Compound & Space group & System & Theory & Substitution energy [eV] \\
\hline
cubic perovskite SrFeO3 & Pm-3m & Cr substituting for Fe, 1 in 7 & hybrid DFT (HSE06) & -1.44 \\